gaseous CuFCl (name: chlorofluorocopper) was studied in ωB97X-D3(BJ), where its stockholder (Hirshfeld) charge on Cu equals 0.78 e, its stockholder (Hirshfeld) charge on F equals -0.41 e, its stockholder (Hirshfeld) charge on Cl equals -0.37 e, its spin population (Hirshfeld) of the copper atom equals 0.88, its spin population (Hirshfeld) of the fluorine atom equals 0.08 and its spin population (Hirshfeld) of the chlorine atom equals 0.04.
Within ωB97X-D3(BJ), gaseous Cu(OAc) (name: (acetato)copper) is found to have a stockholder (Hirshfeld) charge on Cu of 0.48 e and a Hirshfeld charge on the acetato ligand of -0.49 e.
Within ωB97X-D3(BJ), gaseous CuCl(PMe3) (name: chloro(trimethylphosphine)copper) is found to have a stockholder (Hirshfeld) charge on Cu of 0.21 e, a stockholder (Hirshfeld) charge on Cl of -0.48 e and a Hirshfeld charge on the trimethylphosphine ligand of 0.27 e.
Within ωB97X-D3(BJ), gaseous CuCl(NMe3)⁺ (doublet, cation of: chloro(trimethylamine)copper) is found to have a stockholder (Hirshfeld) charge on Cu of 0.66 e, a stockholder (Hirshfeld) charge on Cl of -0.13 e, a Hirshfeld charge on the trimethylamine ligand of 0.47 e, a spin population (Hirshfeld) of the copper atom of 0.54, a spin population (Hirshfeld) of the chlorine atom of 0.35 and a Hirshfeld spin population on the trimethylamine ligand of 0.11.
Within ωB97X-D3(BJ), gaseous CuCl(OH2)⁻ (doublet, in loosely held pieces, anion of: aquachlorocopper) is found to have a stockholder (Hirshfeld) charge on Cu of -0.34 e, a stockholder (Hirshfeld) charge on Cl of -0.53 e, a spin population (Hirshfeld) of the copper atom of 0.90 and a spin population (Hirshfeld) of the chlorine atom of 0.07.
Within ωB97X-D3(BJ), gaseous CuS⁺ (triplet, cation of: copper monosulfide) is found to have a stockholder (Hirshfeld) charge on Cu of 0.70 e, a stockholder (Hirshfeld) charge on S of 0.29 e, a spin population (Hirshfeld) of the copper atom of 0.20 and a spin population (Hirshfeld) of the sulfur atom of 1.80.
gaseous CuCp (name: (cyclopentadienyl)copper) was studied in ωB97X-D3(BJ), where its stockholder (Hirshfeld) charge on Cu equals 0.46 e and its total Hirshfeld charge of the cyclopentadienyl group equals -0.46 e.
Within ωB97X-D3(BJ), gaseous Cu(C2H4) (name: (ethylene)copper) is found to have a stockholder (Hirshfeld) charge on Cu of -0.05 e, a net Hirshfeld charge on the ethylene ligand of 0.05 e, a spin population (Hirshfeld) of the copper atom of 0.89 and a Hirshfeld spin population on the ethylene ligand of 0.11.
Within ωB97X-D3(BJ), gaseous Cu(hfac)(vtms)⁺ (doublet, cation of: (hexafluoroacetylacetonato)(vinyltrimethylsilane)copper) is found to have a stockholder (Hirshfeld) charge on Cu of 0.72 e, a Hirshfeld charge on the hexafluoroacetylacetonato ligand of -0.15 e, a Hirshfeld charge on the vinyltrimethylsilane ligand of 0.43 e, a spin population (Hirshfeld) of the copper atom of 0.64, a Hirshfeld spin population on the hexafluoroacetylacetonato ligand of 0.26 and a Hirshfeld spin population on the vinyltrimethylsilane ligand of 0.10.
Within ωB97X-D3(BJ), gaseous CuCp(CO)⁺ (doublet, cation of: carbonyl(cyclopentadienyl)copper) is found to have a stockholder (Hirshfeld) charge on Cu of 0.49 e, a total Hirshfeld charge of the cyclopentadienyl group of 0.35 e, a Hirshfeld charge of the carbonyl ligand of 0.16 e, a spin population (Hirshfeld) of the copper atom of 0.16, a Hirshfeld α − β electron population of the cyclopentadienyl ligand of 0.82 and a carbonyl ligand Hirshfeld spin population of 0.02.
gaseous Cu(O2CH) (name: (formato)copper) was studied in ωB97X-D3(BJ), where its stockholder (Hirshfeld) charge on Cu equals 0.49 e and its Hirshfeld charge on the formato ligand equals -0.50 e.